First-principles data

Crystal & Case & Functional & Remark & IR band strength lost per cell, taken as that of one line with the same peak amplitude [km/mol] \\
\hline
hydroxylated α-cristobalite SiO2(101) (single silanols, 4.9 OH/nm²) & loss peak (mostly the O-H stretch of OH bonded to Sn; the lower in wavenumber of 2 such) in the infrared difference spectrum (after less before, reacting groups only, field normal to the surface, 20 cm-1 line width) of the step Sn-O-H* + HfCl4 → Sn-O-HfCl3* + HCl (earlier: SnCl4 binds at O-H and loses Cl as HCl, then H2O replaces the grafted group's Cl with OH, releasing HCl (three times)), lateral cell size 1.6 nm² & r²SCAN+rVV10 & not checked against measurements; the product may have lower forms & 26 \\